Simulation summary

ordered Fe₃Ge₀.₅Si₀.₅(001) (space group P4/mmm, No. 123), top layer 2 Fe, then FeSi by DFT-r2SCAN -> work function 3.88 eV
Sr2TiO3F2 (space group P4/nmm), F on O's site, site 4f at 0.75 0.25 0.29 by r2SCAN with HSE06 band edges (remark: further charges may be stable) -> spectral width of the emission at room temperature (h⁺ capture, initial q = 0) 0.67 eV
W₂N(10-11) (space group P6₃/mmc, No. 194), top layer N, then W by DFT-r2SCAN -> Δz of surface N (positive away from the slab center) -0.19 Å
Nb₂SiTe₄ (space group P2₁/c, No. 14), vacancy on the Si sublattice (VSi), in the growth limit that most favours this defect by r2SCAN+rVV10 with HSE06 band edges (remark: further charges may be stable) -> formation energy (EF = Eg/2) 1.10 eV
ZrTi7N8 (space group Fm-3m), (110) surface, ending in half a plane of Ti4N4 over ZrTi3N4 by DFT-r2SCAN -> mean tensile surface stress (τ11 + τ22)/2 0.0 N/m
rhombohedral Y₂Co₁₇(10-11), top layer YCo₂, then 2 Co by DFT-r2SCAN -> work function 3.77 eV
Pb(AsF₆)F(101) (space group P-1, No. 2), top layer F, then Pb and F, from the bulk band edges by r2SCAN+rVV10 -> IP 8.32 eV
1T-SnSe2 (space group P-3m1), (0001) surface, ending in Se over Sn, from the bulk band edges by r2SCAN+rVV10 -> IP 6.27 eV
Mg₂TiO₄ (space group P4₁22, No. 91), vacancy on the O sublattice (VO), on the 8d position, fractional coordinates 0.03, 0.26, 0.75 by r2SCAN with HSE06 band edges (remark: further charges may be stable) -> zero-phonon line for hole capture in charge state +1 3.70 eV, dFC (hole capture, initial charge state +1) 1.55 eV, avg. phonon energy (h⁺ capture at q = +1) 55 meV, HR factor S, lower limit (h⁺ capture, charge state +1) 28.3, classical NMP hole-capture barrier (initial charge state +1) 0.75 eV, peak emission energy Eem for hole capture at charge +1 (if radiative) 2.16 eV
4H-SiC, As substitutional on Si complexed with an As substitutional on Si (AsSi–AsSi) by DFT-HSE06 -> binding energy (energy cost of separating the pair) for (As_Si-As_Si)•• from As_Si• + As_Si• -0.48 eV
Ruddlesden-Popper Ba₂ZrO₄ (space group I4/mmm, No. 139), Tm substitutional on Ba (TmBa) by r2SCAN with HSE06 band edges (remark: further charges may be stable; 4f levels left out) -> (+/0) CTL above the VBM 4.60 eV, (+/0) CTL below the CBM 0.01 eV
Ga0.967B0.033P (space group P63mc), random alloy by DFT-HSE06 -> separation between the VBM and the conduction-band M valley 2.17 eV, band gap from the valence band maximum to the conduction band edge near k = (0.45, 0, 0.33) 2.19 eV
HoNiAl₂(010) (space group Cmcm, No. 63), top layer Ho, then 2 Al by DFT-r2SCAN -> work function 2.77 eV
Ho₃GaS₆(110) (space group Cmc2₁, No. 36), top layer S, then Ho, S and S by DFT-r2SCAN (remark: 4f levels left out) -> ESS − EV (filled surface states) 0.86 eV, mean tensile surface stress (τ11 + τ22)/2 0.4 N/m
β-Si₃N₄, Sb substitutional on Si (SbSi) by r2SCAN with HSE06 band edges -> zero-phonon line for hole capture in charge state 0 3.35 eV, dFC (hole capture, initial charge state 0) 1.18 eV, avg. phonon energy (h⁺ capture at q = 0) 83 meV, HR factor S, lower limit (h⁺ capture, charge state 0) 14.2, classical NMP hole-capture barrier (initial charge state 0) 0.99 eV, peak emission energy Eem for hole capture at charge 0 (if radiative) 2.17 eV
alpha-quartz GeO2 (space group P3121), Hf on Ge's site next to interstitial H by DFT-HSE06 (remark: the host may rearrange around Hf_Ge–H_i(-1); shallow levels aren't counted) -> lowest stable q -1 e